First-principles data

Q: What does r2SCAN+rVV10 shifted to the HSE06 gap give for C10H7O5W (space group P-1)?
A: The RI (long-wavelength limit) is 2.01, the ε_∞ is 4.06, the 589 nm refractive index is 2.13, the long-wavelength Δn is 0.168, the birefringence Δn at 589 nm is 0.265 and the V-number is 8.5.